Calculated properties

| compound | space group | case | theory | remark | result |
|---|---|---|---|---|---|
| In2Ga4Te5Se | Cm, monoclinic | biaxially strained by +3% in the (010) plane | rev-vdW-DF2 | - | energy difference ΔE with respect to the unstrained lattice 7.135 meV per atom; direction-averaged in-plane stress σip (positive for tension) 1.198 GPa |
| ZrWSe4 | P2/m | - | r2SCAN+rVV10 | - | electronic density of states near the Fermi level (within about 0.2 eV) 0.532 states/eV per atom; G_VRH 29.20 GPa; polycrystalline Young's modulus (Hill) 70.62 GPa; νH 0.209 |
| rutile-type palladium(II) fluoride | P42/mnm, tetragonal | - | PBEsol | without LO-TO splitting | top zone-centre optical mode 390 cm⁻¹ |
| Sr2Au2InGa5 | C2, monoclinic | - | r2SCAN | - | mean bond length between the Au site and its 5 nearest neighbours 2.661 Å |
| La2Ni4GaAl3 | P-4m2, tetragonal | using the La2Pt4GaAl3 cell parameters | mBEEF | - | electronic density of states near the Fermi level (within about 0.2 eV) 0.903 states/eV per atom |
| TaW5Re | Fmm2 | - | r2SCAN | - | heat of formation 0.00 eV/atom |
| Ti2NiSi2 | P4/mbm, tetragonal | using the Ti2IrSi2 cell parameters | PBEsol | - | electronic density of states near the Fermi level (within about 0.2 eV) 0.594 states/eV per atom |
| Sr2NiWO6 | I4/m | -2% uniaxial strain along [001] | vdW-DF-cx | doubtful | me* 0.73 m_0 |